Computed values

C atoms randomly occupying interstitial sites in TiSi in Pnma, no. 62 (6.2 per 100 lattice sites) was studied in PBEsol (remark: the interstitials may not be on their most stable site), where its root-mean-square displacement of the atoms from their lattice sites equals 0.12 Å, its largest principal strain against the perfect crystal at equal volume (in any cell, uncertain by up to 2 points) equals 2.7 %, its mean number of Si neighbors of an interstitial equals 2 and its mean number of Ti neighbors of an interstitial equals 4. Within PBEsol, randomly distributed Zr_Al substitutional defects in Zr<sub>3</sub>Al in Pm-3m, no. 221 (5.8 per 100 lattice sites, or 23% of the Al sites) is found to have a root-mean-square displacement of the atoms from their lattice sites of 0.06 Å and a largest principal strain against the perfect crystal at equal volume (in any cell, uncertain by up to 2 points) of 0.5 %. Within PBEsol, randomly distributed Cu_Ru substitutional defects in Ru in P6<sub>3</sub>/mmc, no. 194 (6.2 per 100 lattice sites) is found to have a root-mean-square displacement of the atoms from their lattice sites of 0.02 Å and a largest principal strain against the perfect crystal at equal volume (in any cell, uncertain by up to 2 points) of 0.3 %. Randomly distributed Ti_Al substitutional defects in RhAl in Pm-3m, no. 221 (6.1 per 100 lattice sites, or 12% of the Al sites) was studied in PBEsol, where its root-mean-square displacement of the atoms from their lattice sites equals 0.02 Å and its largest principal strain against the perfect crystal at equal volume (in any cell, uncertain by up to 2 points) equals 0.2 %. Within PBEsol, randomly distributed Mo_Rh substitutional defects in Rh in Fm-3m, no. 225 (5.8 per 100 lattice sites) is found to have a root-mean-square displacement of the atoms from their lattice sites of 0.02 Å and a largest principal strain against the perfect crystal at equal volume (in any cell, uncertain by up to 2 points) of 0.1 %. Within PBEsol, randomly placed Ni atoms on Al sites in Al in Fm-3m (2.9 per 100 lattice sites) is found to have a root-mean-square displacement of the atoms from their lattice sites of 0.07 Å and a largest principal strain against the perfect crystal at equal volume (in any cell, uncertain by up to 2 points) of 0.8 %. Within PBEsol, randomly distributed Zr_Mo substitutional defects in Mo in Im-3m, no. 229 (6.0 per 100 lattice sites) is found to have a root-mean-square displacement of the atoms from their lattice sites of 0.04 Å and a largest principal strain against the perfect crystal at equal volume (in any cell, uncertain by up to 2 points) of 0.1 %. Randomly placed Cl atoms on Si sites in NiSi in Pnma (6.2 per 100 lattice sites, or 12% of the Si sites) was studied in PBEsol, where its root-mean-square displacement of the atoms from their lattice sites equals 0.15 Å and its largest principal strain against the perfect crystal at equal volume (in any cell, uncertain by up to 2 points) equals 1.5 %.